1. unsupported (001) nanosheet comprising 6 cationic layers of t-ZrO₂ (P42/nmc), ε∥ = +1.5% (biaxial), both faces clean, (hkl) in the 3.6 × 3.6 × 5.2 Å setting: r²SCAN+rVV10 (remark: not checked against measurements; it may have no barrier to the lower form; only metastable) average bond distance in metal layer 1 counting inward from the surface (mean of top and bottom) 2.052 Å, average bond distance in metal layer 2 counting inward from the surface (mean of top and bottom) 2.115 Å, average bond distance in metal layer 3 counting inward from the surface (mean of top and bottom) 2.145 Å
2. freestanding (011)-oriented Hf₀.₅Zr₀.₅O₂ thin film 8 cation layers thick, cut from the ferroelectric orthorhombic Pca2_1 phase, polar axis c, Hf and Zr in alternate planes, with 1 × (3 O replaced by 2 N) on each face per 37 Å² cell: r²SCAN+rVV10 (remark: not checked against measurements) average nearest-neighbour bond length in cation plane 1 starting from the polarisation's positive face 2.059 Å, average nearest-neighbour bond length in cation plane 2 starting from the polarisation's positive face 2.154 Å, average nearest-neighbour bond length in cation plane 3 starting from the polarisation's positive face 2.159 Å, average nearest-neighbour bond length in cation plane 4 starting from the polarisation's positive face 2.142 Å, average nearest-neighbour bond length in cation plane 5 starting from the polarisation's positive face 2.127 Å, average nearest-neighbour bond length in cation plane 6 starting from the polarisation's positive face 2.157 Å
3. freestanding (010)-oriented HfO₂ thin film 2 cation layers thick, cut from the ferroelectric orthorhombic Pca2_1 phase, c as the polar axis, lateral cell dimensions optimized, areas of the unrelaxed slab, no adsorbates: r²SCAN+rVV10 (remark: not checked against measurements; the film left that phase as it relaxed, and what it became depends on the search) average bond distance in metal layer 1 counting inward from the surface (mean of top and bottom) 2.067 Å